First-principles data

Compound	Symmetry	Case	Theory	Remark	Result
ZnCuAl<sub>4</sub>O<sub>8</sub>	F-43m, No. 216	at 4 GPa	mBEEF	-	electronic density of states near the Fermi level (within about 0.4 eV) 0.222 states/eV per atom; degree of spin polarisation around E<sub>F</sub> -97.62 %; maximum local spin moment 0.654 μ_B
Ti<sub>3</sub>Co<sub>5</sub>Al<sub>4</sub>	Pmm2, No. 25	(010) plane strained biaxially by +1.5%	TASK	doubtful	electronic density of states near the Fermi level (within about 0.4 eV) 0.507 states/eV per atom; degree of spin polarisation around E<sub>F</sub> -8.53 %; maximum local spin moment 1.274 μ_B
Co<sub>9</sub>InSn<sub>2</sub>	P4/mmm, No. 123	-	PBEsol	-	electronic density of states near the Fermi level (within about 0.4 eV) 1.605 states/eV per atom; degree of spin polarisation around E<sub>F</sub> -71.51 %; maximum local spin moment 1.337 μ_B
Sn<sub>2</sub>SeS<sub>3</sub>	Pmc2<sub>1</sub>, No. 26	-	LDA	-	electronic density of states near the Fermi level (within about 0.4 eV) 0.121 states/eV per atom
Mg3MoN3	Cmcm	-	WC	-	electronic density of states near the Fermi level (within about 0.4 eV) 0.129 states/eV per atom
PdMoO4	P2/c	-	r2SCAN	-	electronic density of states near the Fermi level (within about 0.4 eV) 0.430 states/eV per atom
Sc<sub>3</sub>Sb<sub>2</sub>Te	P6<sub>3</sub>/mmc, No. 194	+2% [1-100] uniaxial strain	r2SCAN	-	electronic density of states near the Fermi level (within about 0.4 eV) 0.420 states/eV per atom; strain energy per atom 2.682 meV/atom; tension-positive uniaxial stress 1.740 GPa
MgTaPtAu	P4/nmm, No. 129	-	PBEsol	-	electronic density of states near the Fermi level (within about 0.4 eV) 0.572 states/eV per atom
Nb3HfO8	Pmmm	-	r2SCAN	-	electronic density of states near the Fermi level (within about 0.4 eV) 0.421 states/eV per atom
Mo2WVSe5Te3	Pm	at 4.5 GPa	mBEEF	doubtful: the average over energy may be far from the value at the Fermi level itself, and can even change the other way	electronic density of states near the Fermi level (within about 0.4 eV) 0.371 states/eV per atom
ZnVAlO<sub>4</sub>	Imma, No. 74	↑↓↑↓ spin stacking of (110) planes	r2SCAN	-	electronic density of states near the Fermi level (within about 0.4 eV) 0.411 states/eV per atom; maximum local spin moment 1.784 μ_B
CdSn2S3	I4/mmm	I4/mmm order	TASK	-	electronic density of states near the Fermi level (within about 0.4 eV) 0.035 states/eV per atom
Cu<sub>6</sub>Hf<sub>2</sub>TiAs<sub>6</sub>	P-31m, No. 162	-	r2SCAN	-	electronic density of states near the Fermi level (within about 0.4 eV) 0.273 states/eV per atom
HfZr2Zn3	P4/mmm	-	r2SCAN	-	electronic density of states near the Fermi level (within about 0.4 eV) 0.408 states/eV per atom
Ca<sub>3</sub>Ag<sub>2</sub>Sn<sub>2</sub>As<sub>4</sub>	P-3m1, No. 164	-	HSE06	-	electronic density of states near the Fermi level (within about 0.4 eV) 0.088 states/eV per atom
AuZn<sub>5</sub>	P2<sub>1</sub>/m, No. 11	-	r2SCAN	-	electronic density of states near the Fermi level (within about 0.4 eV) 0.249 states/eV per atom